First-principles data

| formula | case | method | remark | result |
|---|---|---|---|---|
| clean (100) surface of TiN | reaction Ru(tmm)(CO)3 → Ru(tmm)(CO)2* + CO* (Ru(tmm)(CO)3 = tricarbonyl(trimethylenemethane)ruthenium) at a full inhibitor layer of 2,2,6,6-tetramethyl-3,5-heptanedione (enol) (bound by Hthd → C11H19O2* + ½ H2; 1.7 per nm²), 1.78 nm² cell | optB88-vdW//r2SCAN+rVV10 | not checked against measurements | ΔE_rxn (separated reactants → adsorbed products) -0.03 eV |
| OH-terminated amorphous HfO₂ (6.7 OH nm⁻²) | reaction O-H* + MoCp2H2 → O-MoH(C5H5)2* + H2 (MoCp2H2 = bis(cyclopentadienyl)dihydridomolybdenum), 1.19 nm² cell | ωB97M-V//r2SCAN+rVV10 | not checked against measurements; one patch of a glass that a learned potential made | ΔE_rxn (separated reactants → adsorbed products) -0.15 eV; ΔE_rxn (separated reactants → separated products) -0.09 eV; net reaction energy with reactants and products at infinite separation and the surface annealed -0.25 eV; gaseous product desorption energy 0.06 eV |